* Ba3SnSi2O8 in No. 164: r2SCAN volume 15.9 Å³/atom
* Mg8Zn8Sn8Ge8AsN31 in P1: r2SCAN volume 12.9 Å³/atom
* BaScN3 in No. 67: r2SCAN+rVV10 volume 15.6 Å³/atom
* B1 barium oxide: r2SCAN0 volume 21.0 Å³/atom